| formula | space group | case | theory | modulus of rigidity [GPa] | elastic modulus [GPa] | experiment |
|---|---|---|---|---|---|---|
| Cs2PdF6 | #164 | - | r2SCAN+rVV10 | 15 | 38 | - |
| Hf3Ni2CuGa3 | #189 | - | DFT-r2SCAN | 66 | 173 | - |
| ZrGeTe | #62 | - | DFT-r2SCAN | 67 | 164 | - |
| Li2AgFeO4 | #119 | - | r2SCAN+U | 75 | 187 | - |
| YRhSi | P-62m | - | DFT-r2SCAN | 71 | 181 | - |
| CrN | P-6m2 | - | DFT-PBE | 230 | 569 | CrN (B1-NaCl, Fm-3m): Young's modulus 400 GPa |
| BaBe2N2 | P4/mbm | - | r2SCAN+rVV10 | 69 | 171 | - |
| CsSrBi | #129 | - | r2SCAN+rVV10 | 6.8 | 17.9 | - |
| Ti4TaN5 | #187 | - | DFT-r2SCAN | 207 | 506 | - |
| Rb2NaIrBr6 | #164 | - | DFT-r2SCAN | 5 | 13 | - |
| NiZrF6 | R-3 | - | DFT-r2SCAN | 25.4 | 48 | - |
| Y2ScIn3 | #164 | - | DFT-PBE | 19 | 52 | - |
| Mn2CrSi | #225 | - | DFT-PBE | 117 | 306 | - |
| CrMnRuAl | F-43m | - | DFT-r2SCAN | 86 | 216 | - |
| Os5Ir7 | #148 | spin polarization neglected | DFT-r2SCAN | 253 | 627 | - |
| BaMg2Ga2N4 | #83 | - | DFT-r2SCAN | 78 | 195 | - |
| RuIr2Zn | P-6m2 | - | DFT-PBE | 126 | 325 | - |
| ThPa2Hf2P5 | #166 | - | DFT-r2SCAN | 62 | 161 | - |
| Dy3TiBi5 | P63/mcm | - | r2SCAN+rVV10 | 32 | 83 | - |
| ZrPtSb | Pnma | - | DFT-r2SCAN | 29 | 83 | - |
| ZrTi2O2 | #65 | - | DFT-r2SCAN | 121 | 300 | - |
| Nb8Sb | #148 | - | DFT-PBE | 46 | 127 | - |
| NiB | #62 | - | DFT-PBE | 111 | 290 | - |
| NaSiH3 | #62 | - | DFT-r2SCAN | 9.8 | 25 | - |
| Mo2CoB2 | #71 | - | DFT-r2SCAN | 211.2 | 521 | - |
| Sr2Cu3Au | P6/mmm | - | DFT-r2SCAN | 23.3 | 61.2 | - |
| pyrite-type PtBi2 | #205 | - | DFT-r2SCAN | 35 | 92 | - |
| GdAu2Si2 | I4/mmm | - | DFT-PBE | 46.3 | 122 | - |
| HfFe2Si2 | #139 | spin polarization neglected | DFT-r2SCAN | 102 | 263 | - |
| Ni3Os2Si2O12 | C2/m | - | DFT-PBE | 94 | 250 | - |
| TlAuS2 | #14 | - | r2SCAN+rVV10 | 12 | 32 | - |
| KAuBr2 | #205 | - | DFT-r2SCAN | 4 | 11 | - |